## LaLuO3 (R-3c)
SevenNet-l3i5+D3(BJ) (machine-learned potential) results
lowest optical phonon at the zone centre (negative if imaginary): -92.39 cm⁻¹

## BaAuInAs2 (P3m1)
optB88-vdW results
bulk modulus: 46 GPa

## AuAgGa6 (R-3m)
PET-OMat-S (machine-learned potential) results
formation energy: -0.01 eV per atom

## TaNbCo3Ga (P-6m2)
LDA results
remark: doubtful: it includes the strain energy of another functional's geometry
formation energy: -0.29 eV per atom

## B2 LiAu
PBEsol results
remark: doubtful
density: 11.83 g/cm³
mean distance to the nearest neighbour: 2.649 Å
mean distance from the Li site to its 8 nearest neighbours: 2.649 Å

## Zr4AlN3 (P6_3/mmc), external pressure of 10 GPa
PBEsol results
lattice constant a: 3.169 Å
lattice constant c: 24.45 Å
density: 6.776 g/cm³
mean distance to the nearest neighbour: 2.312 Å
shortest distance from Zr to its first shell of neighbours: 2.218 Å
longest distance from Zr to its first shell of neighbours: 2.268 Å

## Mg6SeTe5 (Cm)
PBEsol results
volume: 32.1 Å³ per atom

## LuHg (Pm-3m), constrained to the LuAu lattice
PBE results
bulk modulus: 113 GPa

## ordered Cd0.5Hg0.5Se (P3m1), -0.75% strain applied along the [1-100] axis
PET-OMat-S (machine-learned potential) results
remark: without LO-TO splitting
highest zone-center phonon frequency: 169 cm⁻¹

## ordered Mg0.25Cd0.25Zn0.5Te (Pm), biaxially strained by -0.75% in the (001) plane
PET-OMAD-S+D3(BJ) (machine-learned potential) results
volume: 29.4 Å³ per atom

## ordered Cs0.5Li0.5Ta0.5Nb0.5O3 (R3m)
revPBE results
formation energy: -2.25 eV per atom

## BNO4 (I-4)
PBEsol results
lowest optical phonon at the zone centre (negative if imaginary): 303.4 cm⁻¹
mean electronic relative permittivity: 3.312
long-wavelength refractive index (mean over directions): 1.820
birefringence (extraordinary less ordinary index): 0.004

## ordered NbSSe0.5Te0.5 (P3m1)
rev-vdW-DF2 results
volume: 21.7 Å³ per atom

## In2Al4N3Sb3 (P3m1), at 2 GPa
LAK results
density of states within about 0.4 eV of the Fermi level: 0.243 states/eV per atom

## ordered Ge0.125Si0.875 (Pm), under +4.5% shear between [010] and [100]
LDA results
lowest optical phonon at the zone centre (negative if imaginary): 82.29 cm⁻¹

## KLaSn2O6 (P4/mmm), +2% strain applied along the [001] axis
PBE+D3(BJ) results
remark: doubtful
hole mass (harmonic mean over directions): 1.786 m_e

## RuNiGaAl (P4mm), -3% biaxial strain in the (001) plane, other dimensions held
PET-OMAD-S (machine-learned potential) results
energy relative to the unstrained cell: 31.20 meV/atom
mean in-plane stress, positive in tension: -14.24 GPa

## Al2O3 (Pna2_1)
PBE results
mean electron effective mass: 0.38 electron masses

## HfTa2C2Si (P3m1)
PET-OMat-S (machine-learned potential) results
volume: 13.6 Å³ per atom

## Ge2Bi2O5 (P-3m1)
LDA results
volume: 14.5 Å³ per atom

## Ba8NBi4F (C2/m), +1% uniaxial strain along [001], other dimensions held
AM05 results
calculated smallest direct gap: 0.714 eV

## Ba2SmPaO6 (Fm-3m)
PBEsol results
volume: 17.2 Å³ per atom

## CsV3NbO9 (Pmn2_1)
PBE+U results
net magnetic moment: 0.21 μB per atom

## MnSnSe3 (R3), -1% strain applied along the [0001] axis
PBEsol results
net magnetic moment: 0.69 μB per atom